Calculated properties

compound	symmetry	theory	result
BiInTeO6	P-31c	HSE06	calculated direct band gap 3.68 eV; calculated band gap with SOC 2.92 eV
In2V2O7	Fd-3m, #227	HSE06	calculated direct band gap 2.64 eV; density ρ 6.24 g cm⁻³; energy relative to competing phases 91 meV atom⁻¹